compound, symmetry, case, expt., theory, result
Ba3ZnCrO6, #167, -, -, PBE+U, lattice constant a 10.24 Å; cell length c 11.22 Å
MgCd3O4, #156, -1% strain applied along the [0001] axis, -, DFT (LDA), lattice constant a 3.480 Å; cell length c 11.21 Å; volumetric mass density 6.011 g/cc; mean distance to the closest neighbouring atom 2.084 Å; min. Cd–1NN distance 2.148 Å; longest Cd–X distance (X = first-shell neighbor) 2.182 Å
Cu5Ni2Pt, #6, external pressure of 6 GPa, -, DFT-PBEsol, lattice constant a 4.338 Å; b lattice parameter 4.132 Å; cell length c 5.041 Å; volumetric mass density 11.58 g/cc; mean distance to the closest neighbouring atom 2.458 Å; average Cu-site bond length (12 nearest neighbors) 2.520 Å
NbRu2IrO8, #44, external pressure of 2.5 GPa, -, DFT-r2SCAN, lattice constant a 6.433 Å; b lattice parameter 6.551 Å; cell length c 6.138 Å; volumetric mass density 7.900 g/cc; mean distance to the closest neighbouring atom 1.963 Å; min. Ir–1NN distance 1.971 Å
K5AgSe3, #189, "biaxial ε∥ = +0.75%, (0001) plane", -, DFT-PBEsol, lattice constant a 8.875 Å; cell length c 4.778 Å; volumetric mass density 2.753 g/cc; mean distance to the closest neighbouring atom 2.965 Å; min. Ag–1NN distance 2.594 Å; longest Ag–X distance (X = first-shell neighbor) 2.594 Å
Li2SbNbO6, #148, +1.5% strain applied along the [0001] axis, -, DFT-PBEsol, lattice constant a 5.125 Å; cell length c 13.94 Å; volumetric mass density 5.099 g/cc; mean distance to the closest neighbouring atom 1.973 Å; min. Li–1NN distance 1.970 Å; longest Li–X distance (X = first-shell neighbor) 1.970 Å
Bi2FeAlO6, #146, -, -, DFT-PBE, lattice constant a 5.541 Å; cell length c 13.86 Å; volumetric mass density 8.069 g/cc; mean distance to the closest neighbouring atom 2.005 Å; min. Fe–1NN distance 1.956 Å; longest Fe–X distance (X = first-shell neighbor) 2.200 Å
In2GaAlS6, #187, external pressure of 1 GPa, -, DFT-PBEsol, lattice constant a 3.945 Å; cell length c 15.21 Å; volumetric mass density 4.200 g/cc; mean distance to the closest neighbouring atom 2.423 Å; min. In–1NN distance 2.641 Å; longest In–X distance (X = first-shell neighbor) 2.647 Å
Hf3Zr2N5, #166, -1.5% strain applied along the [010] axis, -, DFT-PBE, lattice constant a 3.219 Å; cell length c 39.70 Å; volumetric mass density 11.12 g/cc; mean distance to the closest neighbouring atom 2.257 Å; min. Hf–1NN distance 2.238 Å; longest Hf–X distance (X = first-shell neighbor) 2.279 Å
MgZn5O6, #8, +2.4% strain applied along the [001] axis, -, DFT-PBE, lattice constant a 11.91 Å; b lattice parameter 3.269 Å; cell length c 7.948 Å; volumetric mass density 4.972 g/cc; mean distance to the closest neighbouring atom 2.001 Å; min. O–1NN distance 1.985 Å
MgGeO3, #155, "biaxial ε∥ = -2.4%, (0001) plane", "unstrained MgGeO3 (ilmenite, R-3): density = 4.97 g/cm³", DFT-PBEsol, lattice constant a 4.892 Å; cell length c 13.56 Å; volumetric mass density 5.140 g/cc; mean distance to the closest neighbouring atom 1.915 Å; min. Mg–1NN distance 1.948 Å; longest Mg–X distance (X = first-shell neighbor) 2.135 Å
Zr2Fe3Ge, P63/mmc, -, "a = 5.02, c = 8.169 Å (MgZn2 type)", DFT-PBE, lattice constant a 5.014 Å; cell length c 8.174 Å